We ran PBE0-D3(BJ)//ωB97X-D3(BJ) on the gas-phase dissociative electron attachment e⁻ + ScCp2(SiH3) → ScCp2 + SiH3⁻ (remark: not checked against measurements) and found that its thermochemical threshold E_th(0 K) is 1.10 eV. When the gas-phase dissociative ionization e⁻ + VEtCl3 → VCl3 + C2H5⁺ + 2 e⁻ is calculated with CCSD(T)//ωB97X-D3(BJ) (remark: not checked against measurements; some of this molecule's thresholds have a large triples correction), the thermochemical threshold E_th(0 K) is 9.99 eV.